Simulation summary

oxygen interstitial (O_i) in amorphous In-Zn oxide with In:Zn = 1:5, at a site where it rests at charge 0 as a peroxide ion, with O bonded to Zn at 1.99 Å, Zn at 2.01 Å, Zn at 2.30 Å, and O bonded to Zn at 1.96 Å, Zn at 2.05 Å, Fermi level at the conduction band minimum, against ½O2 / DFT-r2SCAN (remark: a learned potential made the glass; not checked against measurements, and a related check on crystals missed; one site in one model) / formation energy of the defect in the 0 charge state: 0.72 eV